Computed values

Crystal  Symmetry  System  Functional  Remark  Result
Mo2 S3 Se1  -  nanosheet, uniaxial Δa/a0 = +2.4% at fixed transverse dimensions, with a the shortest lattice vector  GLLB-SC  doubtful  harmonic mean of the directional hole effective masses 2.589 mₑ
I1 In1 K1 P1  R3m  -  optB88-vdW  doubtful  harmonic mean of the directional hole effective masses 0.302 mₑ
Cd1 O4 Zn3  Amm2  (001) plane strained biaxially by +1%  vdW-DF2  -  harmonic mean of the directional hole effective masses 0.272 mₑ
Bi1 Na1 Te2  R3m  -  PBE  -  harmonic mean of the directional hole effective masses 0.292 mₑ
marcasite-type RuAs2  Pnnm  -  AM05  -  harmonic mean of the directional hole effective masses 0.284 mₑ
Ba1 O6 Pb1 Sn2  P4/mmm  -2% strain applied along the [110] axis  PBE  doubtful  harmonic mean of the directional hole effective masses 1.450 mₑ
InSe  -  sheet  GLLB-SC  -  harmonic mean of the directional hole effective masses 0.703 mₑ
GeSiN2O  Cc  -  PBE  doubtful  harmonic mean of the directional hole effective masses 5.601 mₑ
rock-salt SrS  -  pressurized to 3 GPa  TPSS  -  harmonic mean of the directional hole effective masses 0.521 mₑ
Al2 Lu1 O6 Y1  P-3m1  (10-10) plane strained biaxially by +1%  PBEsol  -  harmonic mean of the directional hole effective masses 1.229 mₑ; strain energy per atom 1.908 meV/atom; mean biaxial stress (tension positive) 2.860 GPa
Ba1 O6 Sn1 Sr1 Ti1  I-4  -  PBEsol  doubtful  harmonic mean of the directional hole effective masses 1.150 mₑ
La2 Lu1 O6 Sc1  P-6m2  -  LDA  -  harmonic mean of the directional hole effective masses 2.241 mₑ
rhombohedral KNbO3  R3m  -  mBJ  doubtful  harmonic mean of the directional hole effective masses 1.882 mₑ
Mg2Cd3ZnTe6  C222  -  r2SCAN  -  harmonic mean of the directional hole effective masses 0.315 mₑ
Ba1 Br2 Na4 S2  P4/mmm  -  PW91  -  harmonic mean of the directional hole effective masses 1.489 mₑ
CdSn3O4  P4mm  on the lattice of MgSn3O4  optB88-vdW  -  harmonic mean of the directional hole effective masses 0.896 mₑ
C2 Hf1 Si1  P63mc  (0001) plane strained biaxially by +0.8%  optB88-vdW  -  harmonic mean of the directional hole effective masses 0.489 mₑ
hexagonal BN  -  (0001) plane strained biaxially by -2%  LDA  doubtful  harmonic mean of the directional hole effective masses 1.077 mₑ
In4 S1 Se3  R3m  -  PBE+D3(BJ)  -  harmonic mean of the directional hole effective masses 0.125 mₑ
Na2Ba6BiSbO12  R-3  -  PBE  -  harmonic mean of the directional hole effective masses 2.481 mₑ
Bi1 Cl4 K1  -  nanosheet  PBEsol  -  harmonic mean of the directional hole effective masses 4.581 mₑ
O6 Pb2 Sn1 Ti1  R3m  under uniaxial strain of +1.6% in the [0001] direction, other dimensions fixed  PBE  -  harmonic mean of the directional hole effective masses 0.989 mₑ; strain energy per atom 1.781 meV/atom; σ_uniaxial (tensile > 0) 2.911 GPa
Al2 Ga1 In1 N4  P3m1  -  LAK  -  harmonic mean of the directional hole effective masses 0.775 mₑ
Ag3 O4 P1  C2/c  biaxially strained by +2% in the (010) plane, cell otherwise fixed  PBE  -  harmonic mean of the directional hole effective masses 1.511 mₑ; strain energy per atom 3.313 meV/atom; mean biaxial stress (tension positive) 2.037 GPa